Calculated properties

[optB88-vdW] CsRbH2 in R3m, rhombohedral: volume = 29 Å³/atom
[WC] Ta3Pd in Pm-3n, cubic: volume = 17 Å³/atom
[r2SCAN+D4] InGa3PAs3 in Amm2, orthorhombic: volume = 23 Å³/atom
[HSE06] Zn3Al in Imm2, orthorhombic: volume = 16 Å³/atom
[PBEsol] Cd2ZnHgTe4 in Pm: volume = 33 Å³/atom
[PBEsol] Hg3Al3Sb3SO2 in Cm: volume = 27 Å³/atom
[PBEsol] GaBP2 in P3m1, +2% uniaxial strain along [1-100]: volume = 16 Å³/atom
[r2SCAN-L] ScCoAl5 in P4/mmm, tetragonal: volume = 16 Å³/atom
[r2SCAN] Ga2AsSb in P-4m2, tetragonal, +1.5% biaxial strain in the (001) plane: volume = 26 Å³/atom
[r2SCAN+rVV10] AgCr2BiCl8 in I422 (remark: not the ground state): volume = 23 Å³/atom
[r2SCAN] HfTa3C4 in Pm-3m: volume = 11 Å³/atom
[SOGGA] NbZr3 in Pmm2: volume = 21 Å³/atom